Calculated properties

Compound	Space group	Case	Functional	Remark	Electron affinity [eV]	experiment
chalcopyrite AgGaS₂	I4̄2d	(110) surface, 8.0-Å-thick slab	HSE06@PBE	-	3.89	-
Li2TeS3	P21/c	(010) surface, 17.0 Å film	LDA	-	5.54	-
ordered Mg₀.₅Hg₀.₅S	Pmc2₁	(010) surface, 21.0-Å-thick slab	rSCAN	-	4.78	-
ordered Ga₀.₂Al₀.₈P₀.₂As₀.₈	Cm	(010) surface, 4.0-Å-thick slab	LDA	-	3.92	-
Ba2SbSnP	P21/m	(100) surface, 22.1 Å film	HSE06	-	2.43	-
As2O3	-	Ge substituting for As (site 2 of 2) in a sheet, 1 in 8	LDA	-	5.12	-
Pb₃CdSeTe₃	Cm	(010) surface, 8.8-Å-thick slab	PBEsol	-	4.12	-
LiCrBr4	P2/m	sheet, 3 layers	rVV10	-	5.41	-
RbNa₂Bi	Fm3̄m	(110) surface, 8.5-Å-thick slab	r²SCAN	-	3.01	-
Cu₂CdGeSSe₃	Cm	(010) surface, 4.0-Å-thick slab	HSE06	-	3.59	-
In4AlP5	I-4m2	(100) surface, 8.2 Å film	HSEsol	-	3.84	-
HfNi4P2	P42/mnm	(001) surface, 3.5 Å film	HSE06	doubtful	4.57	-
Cd3HgS3Se	Cm	(010) surface, 6.3 Å film	HSEsol	-	3.95	-
ScSeS	C2/m	(001) surface, 20.2-Å-thick slab	TM	-	4.46	-
rutile HfO2	P42/mnm	(001) surface, 8.0 Å film	HSE06@PBE	-	1.66	HfO2 (phase not stated): electron affinity 2.5 eV
Pb₂SnS₃	-	(100)-cut slab, ~8 Å thick ({110} of the parent cubic lattice), outermost Pb replaced by Hg	HISS+SOC	-	4.54	-
AgZn₂BO₄	I4̄2m	(100) surface, 9.5-Å-thick slab	PBEsol	-	5.76	-
K2AgVSe4	Fddd	(100) surface, 5.9 Å film	r²SCAN	-	3.76	-
Rb₂MgFeH₆	P3̄m1	(112̄0) surface, 9.0-Å-thick slab	LAK	-	1.87	-
UB₂O₆	-	ultrathin sheet	HISS	-	3.83	-
IrSbTe	P2₁3	(001) surface, 6.4-Å-thick slab	HSE06	-	4.28	-
SrNiO₃	Pnma	(001) surface, 10.7-Å-thick slab	HSE06	doubtful	6.37	-
CdSiPAs	Cc	(010) surface, 4.1 Å film	HSE06	-	4.13	-
MgHfO3	R-3	(10-11) surface, 13.1 Å film	r²SCAN	-	2.21	-